Relaxed structures from a DFT study of Be on Hf's site in HfO2 (P21/c)

They can include metastable forms, forms that only their symmetry keeps from distorting, and reference structures, such as a clean host or a free molecule. Many lattices were held, and may come from another functional. Learned potentials proposed many of the starting structures, and made any amorphous part.

A supercell with the defect (1 Be, 47 Hf and 96 O atoms), relaxed in r2SCAN:
144
Lattice="-4.2489 10.3633 -5.2169 4.2489 10.3633 5.2169 11.0918 -5.1816 -5.2374" pbc="T T T"
Be 7.835 4.251 -8.899
O 6.75 3.839 -7.774
O 6.042 6.618 -7.806
O 6.692 9.097 -7.749
O 8.752 6.441 -7.434
O 8.499 0.923 -7.065
O 8.497 11.291 -7.061
O 3.356 6.037 -7.016
Hf 5.129 5.011 -6.789
Hf 5.08 10.145 -6.772
Hf 7.256 7.593 -6.376
Hf 7.295 2.37 -6.304
Hf 2.195 7.557 -6.315
O 9.001 -1.676 -6.021
O 3.911 3.481 -6.014
O 8.951 3.593 -5.992
O -1.197 8.633 -6.021
O 3.902 8.651 -6.013
O 8.976 8.733 -6.015
O 10.826 -3.808 -5.46
O 10.836 1.274 -5.362
O 10.853 6.427 -5.384
O 5.74 11.619 -5.357
O 5.74 1.25 -5.337
O 0.627 6.435 -5.343
O 5.735 6.442 -5.285
O 0.601 11.626 -5.311
O 10.846 11.615 -5.346
O 6.223 3.928 -5.134
O 1.112 9.105 -5.105
O 6.231 9.086 -5.137
O 8.146 6.73 -4.652
O 8.074 1.699 -4.451
O 8.059 12.053 -4.451
O 2.938 6.885 -4.404
O 2.953 12.069 -4.442
Hf 9.761 7.972 -4.19
Hf 9.75 13.169 -4.151
Hf 9.841 -2.444 -4.13
Hf 4.654 2.804 -4.146
Hf 9.766 2.833 -4.15
Hf -0.458 7.966 -4.148
Hf 4.658 7.968 -4.131
Hf 4.663 13.173 -4.146
Hf -0.456 13.171 -4.024
Hf 6.891 0.201 -3.704
Hf 11.985 0.238 -3.725
Hf 1.762 5.393 -3.702
Hf 6.867 5.394 -3.714
Hf 11.99 5.397 -3.721
Hf 1.791 10.577 -3.714
Hf 6.874 10.569 -3.72
Hf 11.971 10.571 -3.718
Hf 6.882 15.768 -3.706
O -2.236 12.077 -3.606
O 8.595 -0.903 -3.418
O 8.556 4.268 -3.379
O -1.745 9.352 -3.362
O 8.548 9.409 -3.399
O 3.483 9.475 -3.413
O 3.466 14.655 -3.415
O 8.59 14.652 -3.398
O 3.432 4.243 -3.347
O 10.42 6.517 -2.758
O 5.301 1.328 -2.722
O 10.414 1.363 -2.744
O 0.206 6.511 -2.733
O 5.28 6.482 -2.701
O 0.271 11.679 -2.718
O 5.316 11.684 -2.749
O 10.402 11.694 -2.733
O 5.308 16.876 -2.739
O 5.788 -1.333 -2.499
O 0.648 3.839 -2.519
O 5.778 3.848 -2.499
O 10.907 3.87 -2.518
O 0.643 9.041 -2.509
O 5.797 9.01 -2.512
O 10.9 9.034 -2.513
O 0.67 14.203 -2.488
O 5.791 14.202 -2.513
O 7.662 6.135 -1.892
O 7.626 0.889 -1.827
O 2.482 6.007 -1.77
O 12.742 6.07 -1.838
O 2.545 11.239 -1.816
O 7.634 11.246 -1.843
O 2.517 16.422 -1.828
O 2.468 0.877 -1.747
Hf -0.889 10.137 -1.59
Hf 4.207 -0.205 -1.513
Hf 4.185 4.912 -1.48
Hf -0.918 4.974 -1.514
Hf 9.338 4.977 -1.54
Hf 4.24 10.146 -1.531
Hf 9.332 10.128 -1.535
Hf 4.23 15.33 -1.541
Hf -0.908 15.354 -1.515
Hf 1.219 2.4 -1.172
Hf 6.43 2.376 -1.092
Hf 11.55 2.387 -1.111
Hf 6.425 7.544 -1.092
Hf 1.329 7.558 -1.087
Hf 11.57 7.562 -1.1
Hf 1.339 12.719 -1.091
Hf 6.463 12.741 -1.103
Hf 1.328 17.919 -1.096
O 8.135 3.5 -0.798
O 13.279 3.495 -0.799
O 3.048 8.644 -0.817
O 8.126 8.673 -0.779
O 3.04 13.838 -0.814
O 2.971 3.353 -0.666
O 4.86 6.425 -0.112
O 9.99 6.448 -0.128
O 4.888 11.623 -0.139
O 0.275 3.938 0.101
O 5.344 3.917 0.115
O 10.477 3.929 0.097
O 0.242 9.105 0.093
O 5.357 9.103 0.12
O 10.466 9.101 0.104
O 0.239 14.269 0.115
O 5.364 14.291 0.103
O 0.296 19.429 0.179
O 2.058 6.938 0.797
O 7.2 6.87 0.772
O 12.326 6.875 0.78
O 2.077 12.073 0.785
O 7.199 12.06 0.794
O 2.083 17.222 0.774
Hf 3.78 8.004 1.097
Hf 8.902 7.995 1.08
Hf 3.779 13.177 1.051
Hf 6.007 5.401 1.515
Hf 6.008 10.574 1.519
O 2.654 4.4 1.794
O 2.617 9.503 1.82
O 7.711 9.482 1.827
O 2.596 14.664 1.809
O 4.439 11.698 2.436
O 4.454 6.536 2.495
O 4.921 9.049 2.746
Hf 3.378 10.183 3.741
